Simulation summary

[r2SCAN+rVV10] the 180° domain wall on (10-10) in wurtzite ZnO, the zigzag inversion boundary IDB*, at +5% biaxial strain across the polar axis: mean bond length of Zn (inside a domain) = 2.003 Å, mean bond length of Zn (at the wall) = 2.008 Å, mean bond length of Zn (at the moving wall's transition state) = 2.021 Å